Simulation summary

formula & symmetry & system & functional & N(E) within ~0.4 eV of E$_F$ [states/eV per atom] \\
\hline
CaNi$_2$Ga$_2$ & I4/mmm & neutral gallium-site vacancy (V$_{\mathrm{Ga}}$), calculated in a cell of 25 atoms & r2SCAN meta-GGA & 0.580 \\
TiNbCo$_4$Al$_2$ & P$\bar{4}$m2 & zirconium at the titanium position (Zr$_{\mathrm{Ti}}$), 1 out of 4 & HSE06 hybrid DFT & 0.549 \\
Ta$_7$Mo & P2/m & tungsten at the tantalum position (W$_{\mathrm{Ta}}$) (site 2 of 4), 1 out of 28 & r2SCAN+SOC & 1.132 \\
Mg2IrAl3 & R-3m & - & HISS & 0.286 \\